Formula	System	Method	Remark	Change in the electrostatic potential step ΔV (vacuum above minus vacuum below) [V]	Shift in mean atomic-site electrostatic potential of PtSe2 with respect to that of the polar layer [V]
monolayer PtSe2 on a polar monolayer of α-In2Se3-type Al2Se3	1×1 on 1×1 cells, the polar layer strained to fit, as the polar layer's dipole switches from away from PtSe2 to toward it	rev-vdW-DF2	not checked against measurements	3.521	1.755